With r2SCAN+rVV10, from the optical spectrum, we obtain for KCu₈Se₈ in Cmmm, No. 65 a plasma energy of the free electrons of 3.36 eV.
Calculations on Ru₂CuSb in Fm3̄m, No. 225 (element: Sb) with PET-OMAD, harmonic (on a structure that the potential relaxed and DFT didn't) yield a lowest optical phonon at Γ (negative if imaginary) by a learned potential of 153 cm⁻¹, a highest phonon at Γ without the LO shift by a learned potential of 212 cm⁻¹, a lowest phonon among the waves that double the cell (negative if imaginary) by a learned potential of 76 cm⁻¹, a most imaginary phonon (negative, or 0 if there is none) by a learned potential of 0 cm⁻¹, a top of the phonon spectrum by a learned potential of 238 cm⁻¹ and a mean phonon frequency by a learned potential of 159 cm⁻¹.
Calculations on Ca₄In₂N in I4₁/amd, No. 141 with r2SCAN+rVV10 yield an energy of formation of -0.8 eV per atom.
Calculations on Li₂InGa in F4̄3m, No. 216 with r2SCAN yield a volume of 17 Å³ per atom.
With PBE0, we obtain for Ga₂SiO₅ in P1̄, No. 2 a net moment of 0.0 μB per atom.
With PBEsol with the coupling to phonons, we obtain for α-thorium disilicide a Sommerfeld coefficient γ of 8.42 mJ/(mol K²).
Calculations on BaCN2 in P63/mmc with PBEsol yield a volume of 19 Å³ per atom.
Calculations on Ga₃Sb₂HTe in Cmc2₁, No. 36 with HSE06 with spin-orbit coupling yield a band gap with spin-orbit coupling in HSE06 of 1.29 eV, a spin splitting at the valence edge in HSE06 of 15 meV, a Rashba coefficient of the valence edge in HSE06 of 0.86 eV Å, a share of the valence edge's spins on one axis in HSE06 of 100 %, an overall share of the valence edge's spins on one axis in HSE06 of 100 % and a spin splitting at the conduction edge in HSE06 of 31 meV.
Calculations on LaAlSn in P3m1, No. 156 with r2SCAN yield a volume of 27 Å³ per atom.
Calculations on Bi2S2BrCl in P3m1 with r2SCAN+D4 yield a density of 5.64 g/cm³ and an energy above competing phases of 48 meV/atom.
Calculations on KThPt₂Sb₂ in P3̄m1, No. 164 with phonons alone in r2SCAN, at 300 K yield a mean free path of electrons at 300 K in r2SCAN of 6.5 nm.
With r2SCAN+rVV10, we obtain for Li₂Mg₄Hf₉N₁₄ in C2/m, No. 12 a net moment of 0.0 μB per atom.